Computed values

HSE06 (relaxed in HSE06) predicts that an O vacancy in amorphous In-W-Zn oxide (In:W:Zn = 3:1:2) (remark: a learned potential made the glass; not checked against measurements) has a σ_sites of the minimum single-hop vacancy hopping barrier, q = +2 of 0.31 eV.

LAK on r2SCAN geometries predicts that an O atom (bonded to 3 Ga at 1.87 to 1.92 Å) in amorphous In-Ga-Zn-O (In:Ga:Zn = 2:3:1) (defect-free, quenched sample 8) (remark: such values missed their lab check; a learned potential made the glass) has a nuclear quadrupole coupling constant C_Q of ¹⁷O of 5.18 MHz.

ωB97X-D3(BJ) predicts that the transition state for the insertion reaction B(CH3)3 + GeH2 → CH3B(CH3)GeH2CH3 in the gas phase (singlet path, step 2 of 2) has an imaginary frequency ν‡ (absolute value) of 97 cm-1 and a total Hirshfeld charge of the reactant 1 fragment of -0.15 e.

RPBE ΔSCF on r2SCAN+rVV10 geometries predicts that a surface Ir atom (bonded to 9 Ir, and to O of the adsorbate; 1.2 Å below the adsorbate-free surface's top heavy atom) beside intact adsorbed tBuOH on Ir(111) with one fcc-bound O atom per four top-layer Ir atoms (2×2 periodicity) (coverage 0.98 per nm²) (remark: its lab check passed, but had no case like this) has an Ir 4f7/2 core-level binding energy relative to E_F (calibrated against one experimental peak) of 60.42 eV and an Ir 4f7/2 CLS relative to the substrate component of -0.39 eV.

r2SCAN+rVV10 predicts that a Ta atom (bonded to 5 Cl, and to O of the surface) of intact adsorbed TaCl5 on bare, unpassivated (-111) surface of the monoclinic polymorph of HfO2 (coverage 0.76 per nm²) has a minimum bond distance r_min(Ta–Cl) of 2.31 angstrom, a maximum Ta–Cl bond length of 2.50 angstrom, an adsorbate–surface Ta–O bond length of 1.88 angstrom and a vertical position with respect to the top non-H surface atom prior to adsorption of 1.9 angstrom.

HISS gives substitutional nitrogen on the carbon site neighboring a silicon monovacancy (N_C–V_Si) in 4H-silicon carbide (space group #186) (on the hexagonal site of C and the quasi-cubic site of Si, net spin 2 μB at charge -1 and 1 μB at charge -2) (remark: from an extrapolated curve; such barriers missed their lab check, and real ones can be far lower) a classical electron capture barrier at charge -1 from the configuration coordinate diagram of 0.23 eV.

rev-vdW-DF2 gives MoOCl4 adsorbed on Mo(110) already carrying 10.7 CO adsorbates per square nanometre (1.12 nm² cell) (remark: this method missed its lab check on clean surfaces; a pose with a barely broken bond is lower; an adsorbed state may be short-lived; it may split as it lands) an adsorption energy E_ads (negative = bound) of -0.34 eV.

optB88-vdW//rev-vdW-DF2 gives Hf(NH3)Br(ads) → HfBr(ads) + NH3(ads) on mixed-terminated (Hf/N) HfN(100) (remark: the same calculation in rev-vdW-DF2 missed its lab check) an E_a from the adsorbed reactant of 0.75 eV.

PBEsol ΔSCF on r2SCAN+rVV10 geometries gives an S atom (in CH3O3S; bonded to 3 O and C; accepting an H bond from O) of the adsorbed product of the step OH* + MeSO3H → O3SMe* + H2O on hydroxylated rutile SnO2(110) slab, 4.7 terminal OH and 4.7 μ-OH per nm² (coverage 0.78 per nm²) (remark: its lab check passed, but had no case like this; the product may have lower forms) a BE(S 2p3/2) relative to E_vac of the surface prior to adsorption (single-line experimental calibration) of 173.10 eV.

PBEsol on HSE06 geometries gives substitutional hafnium on the indium site neighboring a zinc antisite on the gallium site (Hf_In–Zn_Ga) in IGZO (InGaZnO4) (space group #10) (Ga and Zn ordered in rows, charge +1, spin 1/2, on the In site with 6 O at a mean 2.19 Å, about Cs symmetry, nucleus: In with 6 O at 2.15 to 2.25 Å, 3.14 Å from the atom with the most spin) (remark: not a gapped ground state in this method; the isotropic part lacks core polarization) an A_iso(¹¹⁵In) of -25.1 MHz and an anisotropic ¹¹⁵In hyperfine interaction constant b (A∥ = a + 2b) of -0.36 MHz.

r2SCAN+rVV10 predicts that a bilayer of BiTeI (Te-Bi-I from the bottom) on BiTeI (I-Bi-Te from the bottom) with its upper layer shifted 1/6 of the cell's long diagonal from AcB BcA stacking (sites lettered from the bottom, anions in capitals, AcB CaB is at 1/3) (remark: not checked against measurements) has an energy relative to AcB CaB stacking of 75.76 meV per unit cell, a vertical distance between the nearest atomic planes of adjacent layers of 3.762 angstrom and an electrostatic potential of the top vacuum region relative to the bottom one of -4.4 mV.

r²SCAN predicts that an In atom (with a share of the trapped electrons; neighbours O at 2.23, 2.23 and 2.33 Å; nearest metal Zn at 2.84 Å; 2.91 Å from the defect) at interstitial H (charge -1; as a hydroxyl; nearest metals Ga at 2.3 Å, Ga at 2.4 Å, In at 2.8 Å, In at 2.8 Å and Zn at 2.9 Å) in amorphous In-Ga-Zn-O (In:Ga:Zn = 1:1:2) (remark: such values missed their lab check, which had only other elements; a learned potential made the glass; it may ionize in a larger cell; metals trap two of the electrons, and in HSE06 such forms are almost never as stable as charge +1; includes a lasting rearrangement of the glass; the sign means little, as η is near 1) has a ¹¹⁵In quadrupolar coupling constant C_Q of 194 MHz and an electric-field-gradient (EFG) asymmetry η of 0.93.

r2SCAN on PBEsol geometries predicts that amorphous Ti36Si24C40 (melt-quenched) (remark: some light atoms bonded to each other; not fully relaxed; a learned potential made the glass) has an approximate relative weight of Ti states in the projected DOS at E_F of 83 %, an approximate relative weight of Si states in the projected DOS at E_F of 7 % and an approximate relative weight of C states in the projected DOS at E_F of 10 %.

ωB97M-V/SMD//B3LYP-D4 gives the first intermediate in the aqueous cleavage of the Ge-O bond of Ge(OH)3-OSiH3 (a cluster model of SiGe's oxide) by HF (6 further explicit waters, etchant at 1 mol/L, associative path; at this point: adduct) a bond order (Wiberg) of the Ge–O linkage to the departing fragment of 0.56, an intrinsic atomic orbital (IAO) charge on the Ge center of 1.76 e, an IAO charge q(O) of the leaving atom of -0.99 e and a WBI(Ge–F, new bond) of 0.44.

GGA-PBEsol gives the band of the O-H stretch of OH bonded to three La (one mode per cell) at the reacting site after the step O-H* + O-HfCl3* → (O)2HfCl2* + HCl (earlier: HfCl4 binds at O-H and loses Cl as HCl) on hexagonal La2O3(0001) hydroxylated to 10.0 OH groups per nm² (1.2 nm² cell) (remark: such values missed their lab check in r2SCAN+rVV10; one of several forms of this termination; the product may have lower forms) an ω_harm of 3714 cm-1.

RPBE//rev-vdW-DF2 predicts that RhCl(CO)* ⟶ RhCl* + CO* on Al/Rh-terminated RhAl(110) with an Cl areal density of 4.0 atoms per nm² (1.01 nm² cell) (remark: the layer rearranges into a higher form than its reference, and a lower one may exist; the barrier may be too high, as the path starts above the reactants' lowest state) has an E_a from the adsorbed reactant of 1.13 eV.

HSE06 gives Cr on Ti's site in anatase TiO2 (space group I41/amd) (charge 0, spin 1, about C2v symmetry, nucleus: O with 2 Ti at 1.88 to 1.89 Å and 1 Cr at 2.06 Å, 2.06 Å from the atom with the most spin) a ¹⁷O A-tensor eigenvalue of smallest magnitude of 1.16 MHz, a principal component of A(¹⁷O) with the second-largest magnitude of 3.41 MHz, a principal component of A(¹⁷O) with the largest absolute value of -3.45 MHz and a core-polarization contribution to the ¹⁷O isotropic hyperfine coupling constant of -0.05 MHz.

r²SCAN gives Ru at a Σ = 13 (320)[001] symmetric tilt GB in face-centred cubic Cu (one solute atom per 0.69 nm²) (remark: not checked against measurements) a surface segregation energy from a substitutional site in bulk Cu, solute left at its as-cleaved site (negative if bound) of 0.71 eV.

r²SCAN predicts that polar orthorhombic (Pca21) Hf0.5Zr0.5O2 with Sr on 3.12% of the cation sites and compensating vacancies on 1.56% of the O sites ((001) film at 0% biaxial strain, one quasi-random Zr16Hf15SrO63 cell, uniform polarization reversal through the tetragonal structure) (remark: the same calculation in r2SCAN+rVV10 missed its lab check; real films switch at far lower fields) has a homogeneous-switching coercive field from the path's steepest slope, forward of 11.3 MV/cm and an E_c,int from the path's maximum slope, backward direction of 7.6 MV/cm.

r2SCAN+rVV10 predicts that two GaSe-type AlTe layers stacked antiparallel in the AbbA CbbC sequence (sites lettered from the bottom, anions in capitals) (remark: not checked against measurements) has an energy of the top of the valence band measured from the vacuum level on the upper side, at 0.12 of the distance from Γ to K of -5.239 eV, a fraction of the VBM state localized on layer 1 from the bottom of 50 %, a fraction of the VBM state localized on layer 2 from the bottom of 50 %, a lowest conduction-band energy referred to the vacuum above (at 0.91 of the way from the zone centre to M) of -3.566 eV, a proportion of the conduction-band-edge state localised in layer 1 from the bottom of 50 % and a proportion of the conduction-band-edge state localised in layer 2 from the bottom of 50 %.

optB88-vdW on rev-vdW-DF2 geometries gives an ordered monolayer of the phosphonic acid C11H25O3P (R-PO(OH)2 → RPO3H* + H*, R = undecyl, H* on a surface anion) on bare GaN(10-10) (2.43 molecules per nm², 2 per cell) (remark: not checked against measurements; protons moved, so the layer isn't quite the equation's product) a reaction energy per molecule relative to the uncoated surface and gas-phase molecules (negative = favorable) of -6.37 eV.

r²SCAN predicts that substitutional germanium on the zirconium site neighboring substitutional lanthanum on the zirconium site (Ge_Zr–La_Zr) in monoclinic zirconium dioxide (in its lowest form at each charge) (remark: the pair may not be bound; its two charges lie on unlike sites or axes; not checked against measurements) has a (3−/−) CTL above the VBM of 3.43 eV, a linear pressure coefficient of ε(-1/-3) − E_VBM of 62 meV/GPa and a ∂(E_CBM − ε(-1/-3))/∂P of -61 meV/GPa.

PBEsol on r2SCAN geometries gives the recoil ejection of Si(OH) from the surface of amorphous SiO2 slab bearing 1.4 free OH groups per square nanometer (kick along the outward normal to the group Si(OH) as a whole, which has 3 Si-O bonds to the surface and whose Si lies 1.05 Å below the highest atom, 1.45 nm² cell at 0 K) (remark: not checked against measurements; a learned potential made the glass) an energy to remove a neutral Si(OH) fragment to infinity without any relaxation of 15.35 eV.

rev-vdW-DF2//r2SCAN+rVV10 gives Hf(NMe2)4 adsorbed on GaAs(100)-(2×2), ending in As dimers with one H each (coverage 0.78 per nm², intact) (remark: not checked against measurements) an adsorption energy (negative if bound) of -0.73 eV.

ωB97X-D3(BJ) gives gas-phase ligand exchange between SiH3I and AlH3 to form SiH4 and AlH2I a reaction entropy ΔS_r (298 K, 1 bar) of -0.7 J/(mol K) and a zero-point vibrational energy contribution to the heat of reaction of 3.4 kJ/mol.

RPBE//r2SCAN+rVV10 predicts that the reaction GeH4(g) → GeH3* + H* (dissociative adsorption; GeH3 goes to the In atom and H to the As atom) at two bonded surface atoms (bare In and bare As) on clean InAs(110) (1.57 nm² cell) (remark: r2SCAN+rVV10 missed its lab check on barriers) has an E_a from the adsorbed state of 1.28 eV, a relative energy of the transition state (zero = separated reactants) of 1.39 eV, a reverse barrier of 0.98 eV and a ΔE‡_overall, largest rise from any state to a subsequent one of 1.39 eV.

r2SCAN on r2SCAN+rVV10 geometries gives a surface Co atom (bonded to 9 Co, and to C of the adsorbate; level with the adsorbate-free surface's top heavy atom; one of 2 alike) beside intact adsorbed Mo(C6H6)2 on clean Co(0001) (coverage 1.19 per nm²) (remark: partly dissociated, with a bond stretched by over 18%) a ground-state partial charge on Co from Bader analysis of 0.05 e, a q_Bader(Co) with the core hole (hole charge included) of -0.06 e, a site-resolved Co spin moment in the electronic ground state of 1.81 Bohr magnetons and a spin moment on the cobalt atom in the core-hole final state of 0.46 Bohr magnetons.

GGA-PBEsol predicts that the solute element Sn at the (111)-oriented free surface of rhodium metal (Rh) (space group #225) (unreconstructed, with the B step (close-packed, with a triangular microfacet), on the vicinal (332) surface with terraces 12.3 Å wide, one Sn per 8.0 Å of step, with Sn attached to the step as an adatom) has a vertical distance above the unrelaxed step edge of 0.01 angstrom, a Δx from the unrelaxed step edge (+x towards the lower terrace) of 2.28 angstrom and a shortest tin-rhodium distance of 2.68 angstrom.

r²SCAN predicts that Br trapped at a vacancy of Si in Mo3Si (space group Pm-3n) (Br next to 12 Mo) (remark: not checked against measurements; the small cell strains the interstitial, raising its energy) has an interstitial Br–vacancy binding energy without zero-point correction (positive = attractive) of 8.21 eV and a binding energy E_b between the vacancy and the Br interstitial (zero-point vibrations included, positive if binding is favourable) of 8.24 eV.

PW6B95-D3(BJ) on a saddle from the learned potential OrbMol-v2 predicts that gas-phase ligand exchange between In(C2H5)(CH3)2 and Zn(C2H5)2 to form In(C2H5)2(CH3) and Zn(C2H5)(CH3) (remark: not checked against measurements; DFT didn't confirm this saddle) has an electronic energy of the singlet transition state relative to the separated reactants of -28.0 kJ/mol.

r2SCAN+rVV10 predicts that the etch step PF3(g) → F (on 2 Ga) + PF2 (on 1 Ga and 1 O), with the surface's Ga-O parted (PF3 breaking its P-F bond) on clean (010)-oriented β-Ga2O3 surface (1.37 nm² cell) (remark: not checked against measurements; the surface is metastable, as it has a lower form) has an E(product) − E(separated reactants) of -3.09 eV.

ωB97X-D3(BJ) predicts that the reactant complex of the gas-phase reaction HfCp2Cl2 + Si(NH2)4 → Hf(NHSi(NH2)3)Cp2Cl + HCl (singlet; second reactant: a molecular model of an amino group; surface modeled: silicon nitride) has a distance between the H and Cl atoms that become bonded in the reaction of 2.47 angstrom and a Mayer bond order (MBO) of the H–Cl bond created during the reaction of 0.02.